Crystal & Symmetry & Case & Theory & Result \\
\hline
BaGaAlSeS3 & Aem2 & - & HSE06 & calculated band gap 3.53 eV \\
half-Heusler TiPtGe & - & iridium incorporated on the germanium sublattice, 1-in-8 replacement & vdW-DF2 & substitution energy 2.09 eV \\
SnTeS4 & C2/m & isolated sheet, 2-layer & LDA & ionization potential 5.96 eV \\
Mg6SiCTe2 & Fm-3m & - & revTPSS & electron effective mass 0.31 m_e \\